Calculated properties

We ran DFT-r2SCAN on Y₂ScAg (P4mm, tetragonal) and found that its N(E) within ~0.2 eV of E_F is 1.476 states/eV per atom, its mean Fermi velocity ⟨v_F⟩ is 2.312 10⁵ m/s, its orientationally averaged unscreened plasma frequency is 3.196 eV, its ħω_p,ab is 3.612 eV, its c-axis Drude plasma frequency is 2.134 eV and its direction-averaged resistivity scaling figure of merit (ρ_0λ) is 13.70 10⁻¹⁶ Ω m².